{"compound": "Ag impurity at the Σ7 (321)[-111] symmetric tilt grain boundary of face-centered cubic Cu", "system": "substituting for Cu 1.1 Å from the boundary plane, one solute atom per 0.96 nm²", "method": "r²SCAN", "remark": "this method missed its lab check", "dopant or impurity segregation energy, bulk Cu substitutional site as zero (negative if trapped) [eV]": -0.28}